Calculated properties

With RPBE//rev-vdW-DF2, we obtain for HCO* on O-precovered Ru(0001), 5.9 O nm⁻² (slab cell with a surface area of 1.02 nm²) (remark: the same calculation in rev-vdW-DF2 missed its lab check on clean surfaces; an adsorbed state may be short-lived) a change in adsorption energy from the clean surface (positive if weaker) of 0.11 eV.